DFT results

KHg2 (Imma, no. 74), neutral native mercury interstitial (Hg(i)), 24-atom cell, K-rich growth conditions; DFT (PBEsol); formation energy: 0.98 eV
LiC (Immm), (010) surface, 16.9 Å film; HSE06@PBE; electron affinity: 3.18 eV
TaNbC2 (P-3m1, no. 164), neutral tantalum-site vacancy (V(Ta)), periodic cell with 32 atoms; PW91; density of states within about 0.4 eV of the Fermi level: 0.321 states/eV per atom
CaCdS2O8 (010) (Amm2, no. 38), d_slab = 10.4 Å; DFT (PBEsol); electron affinity: 3.95 eV
IrInBi (110) (F-43m, no. 216), d_slab = 9.1 Å; DFT (PBEsol) (remark: doubtful: it includes the strain energy of another functional's geometry); surface energy: 0.93 J/m²
Hf2N2Se (P-3m1, no. 164); DFT (PBEsol); calculated band gap: 0.51 eV
monoclinic HfO2 (001) (P2_1/c, no. 14), d_slab = 5.2 Å; PW91 (remark: doubtful: it includes the strain energy of another functional's geometry); surface energy: 1.25 J/m²
PtAu2Cu9 (0001) (P-3m1, no. 164), d_slab = 6.4 Å; DFT (PBEsol); work function: 5.08 eV